HSE06 predicts that the (100) surface of La2OSe2 (Cmc21) (8.3 Å film) has a γ_surf of 0.78 J/m^2.
r2SCAN+SOC gives a (100) slab of Ru-Rh-Pt compound RuRh₂Pt₆ (No. 12) (t_film = 8.2 Å) a γ_surf of 2.26 J/m^2.
r2SCAN gives the (11-20) surface of Ti4GaC2S (P-6m2) (6.2 Å film) a γ_surf of 2.36 J/m^2.
vdW-DF-C09 gives a (100) slab of scandium tin telluride (Sc₅SnTe₅) (No. 12) (t_film = 6.1 Å) (remark: doubtful: it includes the strain energy of another functional's geometry) a γ_surf of 1.33 J/m^2.
HSE12s gives a (100) slab of Co-Ni-Cu compound Co₂NiCu (No. 119) (t_film = 7.0 Å) (remark: doubtful: it includes the strain energy of another functional's geometry) a γ_surf of 1.49 J/m^2.
r2SCAN predicts that Ag₂HgGeS₂Se₂(110) surface (No. 42) (t_film = 8.6 Å) has a γ_surf of 0.49 J/m^2.
MACE-MPA-0 (machine-learned potential) predicts that the (100) surface of IrAlO4 (Cmmm) (12.4 Å film) has a γ_surf of 1.59 J/m^2.
PBEsol gives a (100) slab of Ce-Au-Zn compound CeAu₄Zn₂ (No. 139) (t_film = 6.9 Å) a γ_surf of 1.38 J/m^2.
PET-OMat-S (machine-learned potential) gives a (11-20) slab of beryllium zinc selenide (BeZn₃Se₄) (No. 160) (t_film = 5.8 Å) a γ_surf of 0.32 J/m^2.
HISS predicts that the (110) surface of La4As2TeS (Imma) (9.2 Å film) (remark: doubtful: it includes the strain energy of another functional's geometry) has a γ_surf of 0.55 J/m^2.
r2SCAN gives the (010) surface of SrW2O6 (C2/m) (13.2 Å film) a γ_surf of 1.01 J/m^2.
r2SCAN gives the (11-20) surface of PtPd5 (P-6m2) (8.2 Å film) a γ_surf of 1.82 J/m^2.